Computed values

Within HSE06 hybrid DFT, Ac2BeO4 (C2/m) is found to have a net magnetic moment μ of 0.00 μB per atom.

Within GGA-PBE, ZrTiB4 (P6/mmm) is found to have a net magnetic moment μ of 0.00 μB per atom.

Within GGA-PBE, FeS₄ (P2₁/c, #14) is found to have a net magnetic moment μ of 0.00 μB per atom.

AgPb2(PO4)2 (P-1) was studied in r2SCAN meta-GGA, where its net magnetic moment μ equals 0.00 μB per atom.

Within GGA-PBE, KIrS2 (P-3m1) is found to have a net magnetic moment μ of 0.00 μB per atom.

NaMnF3 (Fdd2) was studied in r2SCAN+U, where its net magnetic moment μ equals 1.00 μB per atom.

LaOsB (P4/nmm) was studied in GGA-PBE, where its net magnetic moment μ equals 0.00 μB per atom.

Pb2CdF6 (I4/mmm) was studied in optB86b-vdW, where its net magnetic moment μ equals 0.00 μB per atom.

Within r2SCAN meta-GGA, Ba₂FeO₆Os (P-3m1, #164) is found to have a net magnetic moment μ of 0.20 μB per atom.

ReSiZr (I4/mmm, #139) was studied in GGA-PBE, where its net magnetic moment μ equals 0.00 μB per atom.

Within r2SCAN+rVV10, CuS₄Ta₂ (P3m1, #156) is found to have a net magnetic moment μ of 0.00 μB per atom.

AlGaLa₂O₆ (R-3, #148) was studied in r2SCAN meta-GGA, where its net magnetic moment μ equals 0.00 μB per atom.

Within r2SCAN meta-GGA, Br₂LiRb (I-42d, #122) is found to have a net magnetic moment μ of 0.00 μB per atom.

Within r2SCAN+rVV10, Br₆Ti₂V (Pnn2, #34) (remark: the magnetic order is undecided) is found to have a net magnetic moment μ of 0.33 μB per atom.

K3Ir2O7 (I4/mmm) was studied in r2SCAN meta-GGA, where its net magnetic moment μ equals 0.00 μB per atom.

Within HSE06 hybrid DFT, BGeLiO₃ (P2₁, #4) is found to have a net magnetic moment μ of 0.00 μB per atom.